DFT results

PBE predicts that Ti8C3N [C222, orthorhombic] has a theoretical band-gap energy of 0.00 eV.
PBEsol predicts that CoCu4 [C2/m, monoclinic] has a theoretical band-gap energy of 0.00 eV.
PBE gives a (11-20)-oriented PbSnSeTe surface [R3m, rhombohedral] (8.9 Å slab) a theoretical band-gap energy of 0.82 eV.
PBE+D2 predicts that NaCuCl2 [P3m1, trigonal] has a theoretical band-gap energy of 0.99 eV.